Computed values

Eliashberg theory (on r2SCAN's linear response, with PBEsol's spin-orbit correction) run on 1T-PtTe₂ (remark: relaxed again to a c axis 7% longer than its try's) finished: Sommerfeld coefficient γ in r2SCAN, with any correction for spin-orbit coupling = 3.69 mJ/(mol K²), superconducting temperature by anisotropic Eliashberg theory in r2SCAN, with any correction for spin-orbit coupling = 0.0 K, electron-phonon coupling λ = 0.35, superconducting temperature by isotropic Eliashberg theory in r2SCAN, with any correction for spin-orbit coupling = 0.0 K
r2SCAN with the coupling to phonons run on Ti₃C₂P in P6₃/mmc, No. 194 finished: Sommerfeld coefficient γ in r2SCAN, with any correction for spin-orbit coupling = 7.39 mJ/(mol K²)
r2SCAN with the coupling to phonons run on V₃GaC in Cmcm, No. 63 finished: Sommerfeld coefficient γ in r2SCAN, with any correction for spin-orbit coupling = 9.48 mJ/(mol K²)
r2SCAN with the coupling to phonons run on ZnTi₃N₂ in P6₃/mmc, No. 194 finished: Sommerfeld coefficient γ in r2SCAN, with any correction for spin-orbit coupling = 6.96 mJ/(mol K²)